{"formula": "Bi2SbGaS6", "sg": "R3m", "case": "at 3 GPa", "xc": "r2SCAN+D3(BJ)", "a-axis length [angstrom]": 3.812, "unit-cell parameter c [angstrom]": 52.84, "ρ_calc [g/cm³]": 6.008, "mean nearest-neighbour (NN) spacing [angstrom]": 2.637, "minimum first-shell coordination distance d_min of Ga [angstrom]": 2.420, "largest Ga–ligand distance in the first coordination shell [angstrom]": 2.698}